HSE06 + SOC run on InSb0.25P0.75/InAs interface (substrate: InAs(001)) finished: electron barrier from the first layer into the second = -0.388 eV, hole barrier from the first layer into the second = 0.038 eV, calculated first layer's gap = 0.650 eV, calculated second layer's gap = 0.300 eV
HSE06 + SOC run on GaAs0.75P0.25/Si0.125Ge0.875 on Ge(110) (remark: this method failed a lab check: barrier for electrons) finished: electron barrier from the first layer into the second = -0.130 eV
HSE06 + SOC run on CdSe0.6875S0.3125/GaSb interface (substrate: GaSb(110)) (remark: this method failed a lab check: barrier for electrons) finished: electron barrier from the first layer into the second = 0.692 eV
HSE06 + SOC run on Si/Ge0.34375Si0.65625 interface (substrate: Ge(001)) finished: electron barrier from the first layer into the second = 0.287 eV, hole barrier from the first layer into the second = -0.166 eV, calculated first layer's gap = 0.469 eV, calculated second layer's gap = 0.589 eV
HSE06 + SOC run on AlSb0.375As0.625/GaSb0.5As0.5 interface (substrate: InP(110)) finished: electron barrier from the first layer into the second = -0.347 eV, hole barrier from the first layer into the second = -0.495 eV, calculated first layer's gap = 1.568 eV, calculated second layer's gap = 0.726 eV
HSE06 + SOC run on In0.1875Ga0.8125As0.5P0.5/GaAs interface (substrate: GaAs(001)) finished: electron barrier from the first layer into the second = -0.097 eV, hole barrier from the first layer into the second = -0.192 eV, calculated first layer's gap = 1.594 eV, calculated second layer's gap = 1.304 eV
HSE06 + SOC run on Ga0.9375In0.0625N/Al0.875In0.125N interface (substrate: GaN(0001)) finished: electron barrier from the first layer into the second = 0.835 eV, calculated first layer's gap = 2.962 eV, calculated second layer's gap = 4.338 eV
HSE06 + SOC run on Al0.125Ga0.875N/In0.125Ga0.875N on ZnO(0001) finished: electron barrier from the first layer into the second = -0.438 eV, calculated first layer's gap = 3.247 eV, calculated second layer's gap = 2.685 eV
HSE06 + SOC run on In0.125Al0.875As0.5625P0.4375/In0.625Al0.375P on GaAs(001) finished: electron barrier from the first layer into the second = 0.218 eV, hole barrier from the first layer into the second = 0.001 eV, calculated first layer's gap = 1.967 eV, calculated second layer's gap = 2.185 eV
HSE06 + SOC run on In0.1875Al0.8125As0.625P0.375/Al0.75In0.25As interface (substrate: Al0.375Ga0.625As(001)) finished: electron barrier from the first layer into the second = 0.045 eV, hole barrier from the first layer into the second = -0.266 eV, calculated first layer's gap = 2.020 eV, calculated second layer's gap = 1.799 eV
HSE06 + SOC run on Hg0.625Zn0.375S0.3125Se0.6875/Hg0.4375Mg0.5625S0.9375Se0.0625 interface (substrate: InP(001)) finished: electron barrier from the first layer into the second = 0.716 eV, hole barrier from the first layer into the second = 0.642 eV, calculated first layer's gap = 0.723 eV, calculated second layer's gap = 2.081 eV
a dielectric-dependent hybrid + SOC run on Na0.5K0.5TaO3/KTaO3 interface (substrate: Na0.5K0.5TaO3(001)) (remark: this method failed a lab check: barrier for electrons) finished: electron barrier from the first layer into the second = -0.127 eV
HSE06 + SOC run on Ga0.375In0.625P/In0.6875Ga0.3125As0.375P0.625 interface (substrate: GaAs(001)) finished: electron barrier from the first layer into the second = -0.242 eV, hole barrier from the first layer into the second = -0.291 eV, calculated first layer's gap = 1.745 eV, calculated second layer's gap = 1.212 eV
HSE06 + SOC run on Ge/Zn0.3125Mg0.6875S0.5Se0.5 interface (substrate: Ge(110)) (remark: this method failed a lab check: barrier for electrons) finished: electron barrier from the first layer into the second = 0.314 eV
a dielectric-dependent hybrid + SOC run on β-In0.25Al0.75GaO3/β-Ga2O3 interface (substrate: β-In0.25Al0.75GaO3(010)) finished: electron barrier from the first layer into the second = -0.518 eV, calculated first layer's gap = 5.548 eV, calculated second layer's gap = 5.050 eV
HSE06 + SOC run on ZnTe0.875S0.125/MgTe0.3125Se0.6875 interface (substrate: GaSb(110)) finished: electron barrier from the first layer into the second = 0.065 eV, hole barrier from the first layer into the second = 1.054 eV, calculated first layer's gap = 1.704 eV, calculated second layer's gap = 2.824 eV
a dielectric-dependent hybrid + SOC run on β-Al1.25In0.5Ga0.25O3/β-Ga2O3 interface (substrate: β-Al1.25In0.5Ga0.25O3(001)) finished: electron barrier from the first layer into the second = -0.435 eV, calculated first layer's gap = 5.581 eV, calculated second layer's gap = 4.970 eV
HSE06 + SOC run on Al0.0625In0.9375P/Al0.1875In0.8125P interface (substrate: InP(001)) finished: electron barrier from the first layer into the second = 0.168 eV, hole barrier from the first layer into the second = 0.024 eV, calculated first layer's gap = 1.483 eV, calculated second layer's gap = 1.676 eV
HSE06 + SOC run on AlP0.5As0.5/Al0.3125Ga0.6875P0.75Sb0.25 interface (substrate: GaP(001)) finished: electron barrier from the first layer into the second = 0.258 eV, hole barrier from the first layer into the second = -0.869 eV, calculated first layer's gap = 1.852 eV, calculated second layer's gap = 1.241 eV
HSE06 + SOC run on In0.25Al0.75Sb/In0.625Al0.375Sb on In0.6875Ga0.3125Sb(001) finished: electron barrier from the first layer into the second = -0.370 eV, hole barrier from the first layer into the second = -0.065 eV, calculated first layer's gap = 1.187 eV, calculated second layer's gap = 0.751 eV
HSE06 + SOC run on Ga0.5625Al0.4375Sb/InAs interface (substrate: GaSb(001)) finished: electron barrier from the first layer into the second = -1.257 eV, hole barrier from the first layer into the second = 0.401 eV, calculated first layer's gap = 1.120 eV, calculated second layer's gap = 0.263 eV
HSE06 + SOC run on In0.125Al0.25Ga0.625As0.4375P0.5625/GaAs interface (substrate: GaAs(001)) finished: electron barrier from the first layer into the second = -0.268 eV, hole barrier from the first layer into the second = -0.340 eV, calculated first layer's gap = 1.913 eV, calculated second layer's gap = 1.304 eV
HSE06 + SOC run on ZnTe0.0625Se0.9375/ZnSe0.8125S0.1875 interface (substrate: ZnTe0.0625Se0.9375(110)) finished: electron barrier from the first layer into the second = -0.062 eV, hole barrier from the first layer into the second = 0.193 eV, calculated first layer's gap = 2.178 eV, calculated second layer's gap = 2.309 eV
HSE06 + SOC run on AlAs/Al0.8125In0.1875P interface (substrate: AlAs(001)) finished: electron barrier from the first layer into the second = -0.266 eV, hole barrier from the first layer into the second = 0.286 eV, calculated first layer's gap = 1.992 eV, calculated second layer's gap = 2.013 eV
a dielectric-dependent hybrid + SOC run on SrSn0.5Zr0.5O3/SrZrO3 interface (substrate: PbSnO3(001)) (remark: this method failed a lab check: barrier for electrons) finished: electron barrier from the first layer into the second = -0.671 eV
HSE06 + SOC run on InAs/AlSb interface (substrate: GaSb(110)) finished: electron barrier from the first layer into the second = 1.422 eV, hole barrier from the first layer into the second = -0.242 eV, calculated first layer's gap = 0.253 eV, calculated second layer's gap = 1.433 eV; vs measured: the interface of AlSb with InAs: conduction band offset 1.35 eV (AlSb's edge is the higher, 300 K); the interface of InAs with AlSb: valence band offset 0.11 eV (AlSb's edge is the higher, 300 K)
HSE06 + SOC run on InP0.625As0.375/Al0.25In0.75As interface (substrate: Al0.25In0.75As(001)) finished: electron barrier from the first layer into the second = 0.043 eV, hole barrier from the first layer into the second = -0.102 eV, calculated first layer's gap = 0.910 eV, calculated second layer's gap = 0.851 eV
HSE06 + SOC run on In0.8125Al0.1875P/InP on InP(110) finished: electron barrier from the first layer into the second = -0.179 eV, hole barrier from the first layer into the second = -0.051 eV, calculated first layer's gap = 1.614 eV, calculated second layer's gap = 1.384 eV
a dielectric-dependent hybrid + SOC run on SrGeO3/NaTaO3 on SrTiO3(001) (remark: this method failed a lab check: barrier for electrons) finished: electron barrier from the first layer into the second = 1.732 eV
a dielectric-dependent hybrid + SOC run on PbSn0.5Zr0.5O3/SrSnO3 interface (substrate: PbSn0.5Zr0.5O3(001)) (remark: this method failed a lab check: barrier for electrons) finished: electron barrier from the first layer into the second = -0.776 eV
HSE06 + SOC run on Al0.75In0.25P/AlSb0.3125P0.6875 interface (substrate: GaAs(001)) finished: electron barrier from the first layer into the second = 0.067 eV, hole barrier from the first layer into the second = -0.691 eV, calculated first layer's gap = 2.049 eV, calculated second layer's gap = 1.424 eV
HSE06 + SOC run on Si0.75Ge0.125Sn0.125/Si interface (substrate: Si(110)) finished: electron barrier from the first layer into the second = 0.226 eV, hole barrier from the first layer into the second = 0.624 eV, calculated first layer's gap = 0.273 eV, calculated second layer's gap = 1.123 eV